Task: estimate the r2SCAN meta-GGA result for Cl in place of O in a stack of (010) monoclinic HfO2 between (110) Mo electrodes (9.9 angstrom from the electrode's outer atomic plane at interface no. 1, inside monoclinic HfO2, bonding partners 3 Hf, 9.4×10¹³ per square centimetre) (remark: one site in one model).
Answer: charge state at the electrode's Fermi level 1 e, number of Bader electrons that the electrode gains from the defect 0.21, Bader charge of the Cl atom -0.69 e and length of the Cl atom's shortest bond, to Hf 2.400 Å